Simulation summary

## reaction Mo(PhEt)2* → Mo(cyclo[C(CHCH3)CHCHCHCHCH])(PhEt)* + H* on Mo(110) precovered with 9.1 NH per nm², 1.75 nm² cell, PhEt: ethylbenzene
harmonic transition-state theory on r²SCAN+rVV10//rev-vdW-DF2 results
remark: the same calculation in rev-vdW-DF2 missed its lab check on clean surfaces' barriers; the layer rearranges into a higher form than its reference, and a lower one may exist; any barrier to entering the layer is left out; may be too fast, as any rise to the separated fragments isn't counted
log10 of the reactive sticking coefficient at 300 °C, neglecting site blocking by the layer: 0.0